First-principles data

* gaseous ReF3, name: rhenium trifluoride: ωB97M-V//ωB97X-D3(BJ) Re 5d character of the added electron's orbital in the geometry-optimised anion 50 %, Re 6s character of the added electron's orbital in the geometry-optimised anion 47 %, RMS radius of the excess-electron orbital in the relaxed anion 1.7 Å
* gaseous ReO3(OH), name: hydroxotrioxorhenium: ωB97M-V//ωB97X-D3(BJ) Re 5d character of the added electron's orbital in the geometry-optimised anion 50 %, O 2p character of the added electron's orbital in the geometry-optimised anion 36 %, Re 6s character of the added electron's orbital in the geometry-optimised anion 6 %, RMS radius of the excess-electron orbital in the relaxed anion 1.6 Å